Task: estimate the optB88-vdW result for HfRuSn in F-43m, cubic (remark: without LO-TO splitting).
Answer: highest Γ-point phonon frequency 152 1/cm

Task: estimate the MACE-MPA-0+D3(BJ) (machine-learned potential) result for MoS₆SnW in Cm, monoclinic (under uniaxial strain of -1% in the [010] direction) (remark: without LO-TO splitting).
Answer: highest Γ-point phonon frequency 409 1/cm